formula  symmetry  theory  computed electronic energy gap Eg in the G0W0 approximation [eV]
sodium amidoborane (NaBNH5)  Pbca  G0W0 from r2SCAN  7.54